Simulation summary

We ran DFT-PBEsol on anatase-type NOTa (+0.75% (001) biaxial strain) (remark: doubtful: two programs disagree under PBEsol) and found that its Δn (ne − no) is -0.126. We ran DFT-PBEsol on trigonal AgF₆NaTi (space group P312, No. 149) (remark: doubtful: two programs disagree under PBEsol) and found that its Δn (ne − no) is -0.124.